{"compound": "clean C54-TiSi2(001)", "system": "surface Ti atom (bonded to 7 Si, and to N of the adsorbate; 0.3 Å above the adsorbate-free surface's top heavy atom) beside intact adsorbed W(NtBu)2(NMe2)2, θ = 0.64 nm⁻²", "method": "RPBE ΔSCF on r2SCAN+rVV10 geometries", "remark": "its lab check passed, but had no case like this; the thin slab distorts; the surface is metastable, as it has a lower form; partly dissociated, with a bond stretched by over 18%; a bond of the surface opens", "Ti 2p3/2 binding energy shift relative to the substrate peak [eV]": 0.73}